DFT results

NbPt in P4/mmm, no. 123 by mBEEF => heat of formation -0.79 eV atom⁻¹
Pd₄Al₃ in Immm, no. 71 by LDA (remark: doubtful: it includes the strain energy of another functional's geometry) => heat of formation -0.75 eV atom⁻¹
Cd₂HgSTe₂ in Cm, no. 8 by GGA-PBEsol => heat of formation -0.35 eV atom⁻¹
La₄Ni₃PtBi₄ in P4̄3m, no. 215 by r²SCAN => heat of formation -0.85 eV atom⁻¹
Cd₄Zn₂Al in I4/mmm, no. 139 by revTPSS (remark: doubtful: it includes the strain energy of another functional's geometry) => heat of formation 0.18 eV atom⁻¹
Ga₃AlN₂Sb₂ in R3m, no. 160 by GGA-PBEsol => heat of formation -0.15 eV atom⁻¹
Zn₂GeSiSb₃As in P1, no. 1 by HSE => heat of formation -0.09 eV atom⁻¹
Cs2NaLiTeSe in I212121 by r²SCAN+D3(BJ) (remark: doubtful: it includes the strain energy of another functional's geometry) => heat of formation -1.29 eV atom⁻¹
TlCuHfSe₃ in Cmcm, no. 63 by TM (remark: doubtful: it includes the strain energy of another functional's geometry) => heat of formation -0.87 eV atom⁻¹
TaSn3Se8 in P2/m by LDA (remark: doubtful: it includes the strain energy of another functional's geometry) => heat of formation -0.42 eV atom⁻¹
Ti₂VAg in P4₂/mmc, no. 131 by OFR2 => heat of formation 0.10 eV atom⁻¹
ZnSbAs in P3m1 by PET-OMAD-S (machine-learned potential) => heat of formation 0.05 eV atom⁻¹